Calculated properties

Crystal	Symmetry	Case	Theory	Remark	Result
Ba3CaMg2	P4/mmm	(110) surface, 9.0 Å film	r2SCAN+SOC	-	vacuum work function 2.50 eV
Au5SiSb	P4/mmm	neutral Sb vacancy, 28-atom cell	WC	-	average DOS within approximately ±0.4 eV of the Fermi level 0.309 states/eV per atom
hexagonal La3Y2Sn3	P63/mcm	neutral Y on the Sn site (Y_Sn), 32-atom cell	DFT (LDA)	-	average DOS within approximately ±0.4 eV of the Fermi level 1.028 states/eV per atom
cubic LaYRu4	F-43m	Co substitutional on Ru (Co_Ru), 1 in 16	DFT-r2SCAN	-	substitutional energy -0.08 eV
trigonal Ru2Co(0001) surface	P-3m1	12.6 Å film	MS-B86bl	doubtful	vacuum work function 5.12 eV
monoclinic Pt3Ge2Si2(001) surface	C2/m	5.0 Å film	r2SCAN+SOC	doubtful	average DOS within approximately ±0.2 eV of the Fermi level 0.594 states/eV per atom
monoclinic Ba2Bi2O2Te3	C2/m	-	TPSS	doubtful: it includes the strain energy of another functional's geometry	formation energy -1.46 eV atom⁻¹
tetragonal Ti4CoAg	P4/mmm	-	DFT-HSE06	-	average DOS within approximately ±0.4 eV of the Fermi level 0.480 states/eV per atom; spin polarization near the Fermi level 8.62 %; max. atomic spin moment ms 1.547 μB